{"compound": "Zr2InGa2", "space_group": "P4/mbm", "system": "Pb substituting for Ga, 1 in 12", "method": "v2-sregTM", "near-Fermi-level density of states (DOS, window half-width ≈ 0.4 eV) [states/eV per atom]": 0.529}
{"compound": "La1 O2 Sb1 Y1(100) surface", "space_group": "I4mm, #107", "system": "thickness t = 7.8 Å", "method": "MACE-MPA-0 (machine-learned potential)", "surface energy [J m-2]": 0.7}
{"compound": "ordered PbSe0.5S0.5", "space_group": "P4/mmm, #123", "system": "(001) biaxial strain, ε∥ = +0.75%", "method": "DFT-LDA", "computed E_gap (HOMO-LUMO) [eV]": 0.068}
{"compound": "Sr-Mg compound SrMg4", "space_group": "I4/m, #87", "system": "(101)-oriented surface, thickness t = 12.8 Å", "method": "GGA-PBEsol", "mean distance to the closest neighbouring atom [Å]": 3.062, "slab thickness d between the centres of the outermost atoms [Å]": 11.82, "shortest nearest-neighbor distance [Å]": 2.957}
{"compound": "thiodithiazyl dichloride", "system": "arsenic substituting for sulfur (site 3 of 3) in a sheet, 1 in every 15 substituted", "method": "r2SCAN+D4", "total spin magnetic moment of the cell [μB]": 1, "maximum site-projected spin moment [μB]": 0.151}
{"compound": "As1 O6 Sb1 Sr1", "space_group": "P312, #149", "system": "neutral native arsenic interstitial, supercell size: 27 atoms, reference: pure elements", "method": "r2SCAN+rVV10", "energy of formation [eV]": 4.6}
{"compound": "Sc10Ga3Sb3", "space_group": "P-62m", "system": "neutral Ga-on-Sb antisite, 32-atom cell, from the pure elements", "method": "r²SCAN", "energy of formation [eV]": 0.9}
{"compound": "La-Cu-Ga compound LaCu2Ga3", "space_group": "P6/mmm, #191", "method": "r2SCAN+rVV10", "near-Fermi-level density of states (DOS, window half-width ≈ 0.4 eV) [states/eV per atom]": 0.304}
{"compound": "Fe-Co-Ni compound FeCoNi", "space_group": "Pnma, #62", "system": "(001)-oriented surface, thickness t = 7.4 Å", "method": "HISS", "net magnetic moment μ [Bohr magnetons per atom]": 2.0}
{"compound": "Ta-Ni-Ga compound TaNiGa", "space_group": "P-62m, #189", "system": "(10-10)-oriented surface, thickness t = 5.4 Å", "method": "GGA-PBEsol", "work function Φ [eV]": 4.3}
{"compound": "As4 Ba3 Si2(001) surface", "space_group": "C2/c, #15", "system": "thickness t = 9.7 Å", "method": "GGA-PBEsol", "IP [eV]": 3.8}
{"compound": "C2 La1 Li1 N4", "space_group": "P21/m, #11", "system": "cadmium substituting for lithium, 1 in every 4 substituted", "method": "optB88-vdW", "computed maximum bandgap in the neighbourhood of the Fermi energy [eV]": 2.423, "computed E_gap (HOMO-LUMO) [eV]": 0.000}
{"compound": "Pd-Ni compound PdNi3", "space_group": "P4/mmm, #123", "system": "(110)-oriented surface, thickness t = 5.5 Å", "method": "PBEsol+DMFT", "largest long-lived d-shell local moment in the paramagnetic state [μB]": 0.818, "largest equal-time local magnetic moment of any d shell [μB]": 1.048, "quasiparticle mass enhancement factor m*/mb": 7.036}
{"compound": "As3 Ga5 Se3", "space_group": "Pmm2, #25", "system": "germanium substituting for arsenic (site 1 of 2), 1 in every 12 substituted", "observed": "undoped Ga2.5As1.5Se1.5 (alloy, sphalerite, F-43m): band gap 1.6 eV (conductivity and Hall vs temperature)", "method": "HSE", "computed maximum bandgap in the neighbourhood of the Fermi energy [eV]": 1.356, "computed E_gap (HOMO-LUMO) [eV]": 0.000}
{"compound": "Sr-Pd compound Sr2Pd", "space_group": "I4/mcm, #140", "system": "(100)-oriented surface, thickness t = 11.1 Å", "method": "HISS", "remark": "doubtful: it includes the strain energy of another functional's geometry", "surface energy [J m-2]": 0.3}
{"compound": "Bi1 La2 N1(100) surface", "space_group": "P4/nmm, #129", "system": "thickness t = 9.5 Å", "method": "r²SCAN", "mean distance to the closest neighbouring atom [Å]": 2.530, "slab thickness d between the centres of the outermost atoms [Å]": 7.495, "shortest nearest-neighbor distance [Å]": 2.194}